Calculated properties

Within r²SCAN+rVV10, for the best-conducting or the mean polarisation, Th₅CoSb₃ (P6₃/mcm) (remark: above a zero of ε1 at 2.44 eV that is too damped to count) is found to have a lowest plasmon energy for the most conductive or the average polarisation of 14.83 eV.